DFT results

We ran DFT-LDA on C14 TiCr2 (P63/mmc) and found that its density of states within about 0.4 eV of the Fermi energy is 0.786 states/eV per atom.

When NaAgN2O4(100) (No. 43) (7.7 Å film) is calculated with r²SCAN, the computed minimum direct energy gap is 2.408 eV.